Simulation summary

Pr2BiO2 (I4/mmm), (101) surface, 11.3 Å film by GGA-PBEsol -> work function 2.05 eV
Cu$_2$Al$_3$ (P$\bar{3}$m1), point defect Cd$_\text{Cu}$, 1-in-12 replacement by r²SCAN -> substitution energy 2.12 eV
Rb$_2$CaBr$_4$ (C2/m) by GGA-PBEsol -> calculated smallest direct gap 4.097 eV
Mn$_3$Fe$_2$Si$_3$ (P6$_3$/mcm), point defect Bi$_\text{Si}$, 8.33% Bi-doped by PBEsol+DMFT -> largest lasting moment of a d shell in the paramagnet 3.013 μB, largest instantaneous moment of a d shell 3.297 μB
Sr$_4$Cu$_4$Si$_7$Ge (Cm) by r²SCAN -> energy of formation -0.39 eV/atom
Nb$_2$FePd (P4/mmm) by GGA-PBEsol -> calculated band gap 0.00 eV
Mg$_4$Zr$_5$ (100) surface (I4/mmm), 18.8 Å thick by HSE -> calculated band gap 0.00 eV
K$_2$CN$_2$ (100) surface (C2/m), 8.1 Å thick by r²SCAN -> ionization energy 3.28 eV
BaPbHgO2Br2 (Cm), Li substituting for Hg, 1 in 4 by r²SCAN -> lattice constant a 11.94 Å, lattice constant b 4.126 Å, lattice constant c 8.314 Å, mean distance from the doped site to its 2 nearest neighbours 1.927 Å, change in volume per atom -1.839 %
Hf$_2$ZrS$_3$Se$_3$ (P31m) by HSE06+D3(BJ) -> calculated widest gap near the Fermi level 1.388 eV, calculated gap between filled and empty levels 1.388 eV
SrAgGe$_3$ (100) surface (I4mm), 9.1 Å thick by GGA-PBEsol -> surface energy 0.65 J/m2
Mg$_3$Sc$_2$SiO$_8$ (Cm), point defect Cu$_\text{Mg}$ (site 1 of 3), 1-in-6 replacement by MS-B86bl -> net spin moment of the cell 0.999 μB, largest spin moment on one atom 0.669 μB
Sc3Cu (Immm) by vdW-DF2 (remark: doubtful: it includes the strain energy of another functional's geometry) -> energy of formation -0.13 eV/atom
ZnWF$_6$ (R$\bar{3}$), point defect Nb$_\text{W}$, 1-in-4 replacement by OFR2 -> density of states within about 0.4 eV of the Fermi level 0.997 states/eV per atom
In$_4$GaTe$_3$Se$_2$ (R$\bar{3}$m) by WC (remark: doubtful: it includes the strain energy of another functional's geometry) -> energy of formation -0.36 eV/atom
Ba$_8$Au$_2$AgP (P2/m) by HSE -> density of states within about 0.4 eV of the Fermi level 0.671 states/eV per atom